r²SCAN predicts that a nearest-neighbor C<sub>O</sub>–C<sub>O</sub> pair in monoclinic hafnia (space group P2<sub>1</sub>/c, No. 14) (remark: C_O–C_O(+6) may not be converged; a level of C_O–C_O may be missing) has an association energy (C<sub>O</sub><sup>3+</sup> + C<sub>O</sub><sup>3+</sup> → (C<sub>O</sub>–C<sub>O</sub>)<sup>6+</sup>, positive = bound) of 2.02 eV.